[r²SCAN] amorphous InGaZnO4 with a low mass density of 4.75 g cm⁻³, O atom (bonded to 2 In and 1 Ga at 1.81 to 2.15 Å), defect-free quenched configuration #7 (remark: such values missed their lab check; a learned potential made the glass): C_Q(¹⁷O) = -4.08 MHz, EFG tensor asymmetry = 0.72